{"formula": "K4O(NO2)2", "sg": "No. 68", "xc": "r2SCAN", "electron mass parallel to the c-axis [m_0]": 21, "a-axis electron effective mass [m_0]": 22, "electron effective mass along the b axis [m_0]": 25}
{"formula": "C11H18O3S2", "sg": "No. 5", "xc": "r2SCAN+rVV10", "a-axis electron effective mass [m_0]": 27, "electron effective mass along the b axis [m_0]": 48}
{"formula": "C10H10Br2Cl4CuN2", "sg": "C2/c", "xc": "r2SCAN+rVV10", "a-axis electron effective mass [m_0]": 29}
{"formula": "Tl2SiSe2S", "sg": "No. 12", "xc": "r2SCAN+rVV10", "electron effective mass along a direction 2° from [001] [m_0]": 0.45, "electron effective mass m* along a direction tilted 2° from the reciprocal axis a* [m_0]": 0.64, "electron effective mass along the b axis [m_0]": 0.96}
{"formula": "strontium silver nitride (Sr2AgN)", "sg": "No. 160", "xc": "r2SCAN+rVV10", "electron effective mass in the ab plane [m_0]": 0.29, "electron mass parallel to the c-axis [m_0]": 0.16}
{"formula": "Nb3Br8", "sg": "P-3m1", "xc": "r2SCAN+rVV10", "electron effective mass in the ab plane [m_0]": 4.0}
{"formula": "sodium cobalt oxide (Na10Co4O9)", "sg": "No. 2", "xc": "r2SCAN+U", "electron effective mass at 29° from [11−1] [m_0]": 0.61, "electron effective mass at 17° from [1−10] [m_0]": 0.66, "electron effective mass at 10° from [011] [m_0]": 0.71}
{"formula": "AlCmO3", "sg": "R-3c", "xc": "r2SCAN", "electron effective mass in the ab plane [m_0]": 18, "electron mass parallel to the c-axis [m_0]": 10}
{"formula": "Na2Co(NO3)4", "sg": "P21/c", "xc": "r2SCAN+U", "electron effective mass along the b axis [m_0]": 16, "electron effective mass at 16° from c* [m_0]": 18, "electron effective mass at 16° from the a axis [m_0]": 40}
{"formula": "TlH2Cl3", "sg": "No. 15", "xc": "r2SCAN", "electron effective mass along a direction 6° from [001] [m_0]": 0.46, "electron effective mass along the b axis [m_0]": 1.1, "electron effective mass m* along a direction tilted 6° from the reciprocal axis a* [m_0]": 1.4}
{"formula": "protactinium tin chloride (PaSnCl6)", "sg": "No. 148", "xc": "r2SCAN+rVV10", "electron effective mass in the ab plane [m_0]": 3.4, "electron mass parallel to the c-axis [m_0]": 2.7}
{"formula": "Ba3Bi2", "sg": "I-42d", "xc": "r2SCAN+rVV10", "electron effective mass in the ab plane [m_0]": 0.28, "electron mass parallel to the c-axis [m_0]": 0.17}
{"formula": "Ta2NbO7F", "sg": "No. 65", "xc": "r2SCAN", "electron mass parallel to the c-axis [m_0]": 0.26, "electron effective mass along the b axis [m_0]": 0.76, "a-axis electron effective mass [m_0]": 1.6}
{"formula": "manganese scandium selenide (MnScSe3)", "sg": "No. 12", "xc": "r2SCAN", "electron effective mass at 8° from c* [m_0]": 0.59, "electron effective mass along the b axis [m_0]": 0.89, "electron effective mass at 8° from the a axis [m_0]": 4.8}
{"formula": "GdHPo", "sg": "No. 187", "xc": "r2SCAN", "electron effective mass in the ab plane [m_0]": 3.5, "electron mass parallel to the c-axis [m_0]": 1.4}
{"formula": "C6H10O3N2·H2O", "sg": "P1", "xc": "r2SCAN+rVV10", "electron effective mass at 7° from [110] [m_0]": 1.4, "electron effective mass at 16° from [1−10] [m_0]": 3.3, "electron effective mass at 16° from c* [m_0]": 8.0}
{"formula": "copper mercury palladium oxide (CuHgPdO4)", "sg": "No. 74", "xc": "r2SCAN", "electron mass parallel to the c-axis [m_0]": 0.33, "a-axis electron effective mass [m_0]": 0.39, "electron effective mass along the b axis [m_0]": 0.77}
{"formula": "FrCl3", "sg": "Pnma", "xc": "r2SCAN+rVV10", "electron mass parallel to the c-axis [m_0]": 16, "a-axis electron effective mass [m_0]": 17, "electron effective mass along the b axis [m_0]": 29}
{"formula": "barium calcium gallium telluride (Ba2CaGaTe5)", "sg": "No. 36", "xc": "r2SCAN+rVV10", "a-axis electron effective mass [m_0]": 0.64, "electron effective mass along the b axis [m_0]": 0.76, "electron mass parallel to the c-axis [m_0]": 0.80}
{"formula": "potassium lutetium chloride (K3LuCl6)", "sg": "No. 148", "xc": "r2SCAN+rVV10", "electron effective mass in the ab plane [m_0]": 0.49, "electron mass parallel to the c-axis [m_0]": 0.65}
{"formula": "rubidium thallium nickel bromide (RbTlNiBr6)", "sg": "No. 149", "xc": "r2SCAN+U+rVV10", "electron effective mass in the ab plane [m_0]": 0.87, "electron mass parallel to the c-axis [m_0]": 1.1}
{"formula": "Li14P2O3N6", "sg": "P-3", "xc": "r2SCAN", "electron effective mass in the ab plane [m_0]": 0.68, "electron mass parallel to the c-axis [m_0]": 0.67}
{"formula": "sodium thallium gallium iodide (NaTl2GaI4)", "sg": "No. 10", "xc": "r2SCAN+rVV10", "electron effective mass at 3° from [101] [m_0]": 0.23, "electron effective mass along the b axis [m_0]": 0.29, "electron effective mass at 4° from [10−1] [m_0]": 0.61}
{"formula": "In4AsP3", "sg": "Amm2", "xc": "r2SCAN+rVV10", "a-axis electron effective mass [m_0]": 0.067, "electron mass parallel to the c-axis [m_0]": 0.068, "electron effective mass along the b axis [m_0]": 0.068}